DFT results

Compound, Case, Functional, Remark, Result
low-density amorphous structure of InGaZnO₄ at 5.24 grams per cubic centimetre, "Ga atom (with a share of the trapped electrons; neighbours O at 1.92, 2.01 and 2.09 Å; nearest metal Zn at 2.44 Å; 1.55 Å from the defect) at an O vacancy (charge 0; the missing O was bonded to 2 Ga and 1 Zn; nearest metals Zn at 1.5 Å, Ga at 1.5 Å, Ga at 2.6 Å, In at 3.3 Å and In at 3.8 Å)", r2SCAN ΔSCF, not checked against measurements; a learned potential made the glass; includes a lasting rearrangement of the glass, Ga 2p XPS binding energy shift vs. the mean over Ga atoms in the defect-free film -0.35 eV
amorphous SiO₂ with 4.1 OH/nm², "reaction [C2H3O2]* + Mo(cht)(CO)3 → [C2H3O2]Mo(cht)(CO)2* + CO (Mo(cht)(CO)3 = tricarbonyl(cycloheptatriene)molybdenum) at a full inhibitor layer of acetic acid (bound by AcOH + OH* → C2H3O2* + H2O; 3.4 per nm²), 1.45 nm² supercell", HSE06-D3(BJ)//r2SCAN+rVV10, not checked against measurements; an unconfirmed saddle; one patch of a glass that a learned potential made; the slab has a lower form, transition-state energy relative to the separated reactants 0.87 eV; activation energy E_a referenced to the adsorbed state 1.64 eV